First-principles data

Al₆P₄SbAs (Cm), (010) surface, 17.9 Å thick film by DFT (PBEsol) → ionization energy 5.08 eV
tetragonal TlSe (I4/mcm), (101) surface, 8.1 Å film by DFT (PBE) → ionization energy 5.02 eV